| Crystal | Case | Functional | Remark | Result |
|---|---|---|---|---|
| adsorbate-free RuAl(110) | ordered monolayer of the phosphonic acid C11H25O3P (R-PO(OH)2 → RPO3H* + ½ H2, R = undecyl), 3.19 molecules/nm², 2 per cell | rev-vdW-DF2 | this kind of calculation missed its lab check; r2SCAN+rVV10's magnetism here may be an artefact | monolayer height, measured from the uncoated surface's highest atom to the molecules' highest atom with H omitted 11.1 Å |
| amorphous gallium zinc oxide with an atomic Ga:Zn ratio of 5:1 | O atom (bonded to 3 Ga; 3.14 Å from the defect) at an O vacancy (charge +2; the missing O was bonded to 2 Ga and 1 Zn; nearest metals Ga at 2.1 Å, Ga at 2.5 Å, Zn at 2.6 Å, Ga at 2.9 Å and Ga at 3.3 Å) | r2SCAN meta-GGA | such values missed their lab check; a learned potential made the glass; includes a lasting rearrangement of the glass; the sign means little, as η is near 1 | ¹⁷O quadrupole coupling constant (C_Q) 4.31 MHz; quadrupole asymmetry parameter η 0.94 |
| unsupported 8-cation-layer HfO₂ (112) slab cleaved from the tetragonal P42/nmc phase | orientation given for a 3.6 × 3.6 × 5.2 Å bulk cell, each surface carrying 4 adsorbed H₂O per 36 Å² | LDA on r2SCAN+rVV10 geometries | the same calculation in r2SCAN+rVV10 missed its lab check; it may have no barrier to the lower form; only metastable | surface energy per unit area (mean of both faces, relative to the crystal and free H2O at 0 K) -1.1 J/m^2 |
| shorted MIM capacitor with a wurtzite Al₀.₆₇Sc₀.₃₃N(0001) dielectric and Pt(111) electrodes | 8 cation planes thick, ordered alloy with zigzag chains of the rarer cation, fcc Pt strained to fit the film, abrupt single-domain model, with Nb in place of the metal of the electrode's first plane at its top interface, polarized away from the top interface, planes counted from the interface that the polarization points away from | r2SCAN+rVV10 | not checked against measurements; an electrode reconstructed | out-of-plane polar off-centering of cations relative to anions in cation plane 7 0.54 Å; out-of-plane polar off-centering of cations relative to anions in cation plane 8 0.60 Å |
| pristine Mo(110) | ordered monolayer of C6H6O (R-OH → RO* + ½ H2, R = phenyl), 4.77 molecules/nm², 2 per cell | optB88-vdW on rev-vdW-DF2 geometries | this kind of calculation missed its lab check; such changes were mostly too negative; noisy by about 0.05 eV | work function shift ΔΦ on coating -1.51 eV |
| am-Ga₂O₃ | O atom (bonded to 3 Ga; 3.86 Å from the defect) at interstitial H (charge +1; as a hydroxyl; nearest metals Ga at 2.3 Å, Ga at 2.6 Å, Ga at 2.7 Å, Ga at 2.7 Å and Ga at 2.9 Å) | HSE06 on r2SCAN geometries | such values missed their lab check; a learned potential made the glass | ¹⁷O quadrupole coupling constant (C_Q) 5.12 MHz |
| amorphous gallium zinc oxide with an atomic Ga:Zn ratio of 2:1 | O atom (bonded to 2 Ga and 1 Zn; 3.63 Å from the defect) at interstitial H (charge +1; as a hydroxyl; nearest metals Ga at 2.4 Å, Ga at 2.4 Å, Ga at 2.6 Å, Ga at 2.9 Å and Ga at 2.9 Å) | r2SCAN meta-GGA | such values missed their lab check; a learned potential made the glass; includes a lasting rearrangement of the glass | ¹⁷O quadrupole coupling constant (C_Q) 6.21 MHz; quadrupole asymmetry parameter η 0.33 |
| amorphous indium gallium zinc oxide with an atomic ratio of In:Ga:Zn = 3:2:1 | O atom (bonded to 2 In and 1 Ga at 1.81 to 2.23 Å), quenched sample no. 3, free of defects | LAK on r2SCAN geometries | such values missed their lab check; a learned potential made the glass | ¹⁷O quadrupole coupling constant (C_Q) 3.88 MHz |